Simulation summary

At the ωB97X-D3(BJ) level, the transition state of the gas-phase oxidative addition RhCp + HF → RhHCpF (singlet PES) shows a F-H distance (breaking bond) of 1.20 Å, a F-H Mayer bond order (breaking bond) of 0.44, a Rh-F distance (forming bond) of 2.13 Å, a Rh-F Mayer bond order (forming bond) of 0.32, a Rh-H distance (forming bond) of 1.64 Å and a Rh-H Mayer bond order (forming bond) of 0.52.
At the ωB97X-D3(BJ) level, the transition state of the gas-phase oxidative addition Ru(cymene) + HF → RuH(cymene)F (singlet path, step 2 of 2; cymene: p-cymene) shows a F-H distance (bond that the reaction breaks) of 1.02 Å, a F-H Mayer bond order (bond that the reaction breaks) of 0.71, a Ru-F distance (bond that the reaction forms) of 2.36 Å, a Ru-F Mayer bond order (bond that the reaction forms) of 0.20, a Ru-H distance (bond that the reaction forms) of 1.89 Å and a Ru-H Mayer bond order (bond that the reaction forms) of 0.29.